Calculated properties

Q: What does SCAN give for YAlO3 (R32) (uniaxially strained by -1% along [0001])?
A: The energy relative to the unstrained cell is 0.693 meV/atom and the uniaxial stress, positive in tension is -1.697 GPa.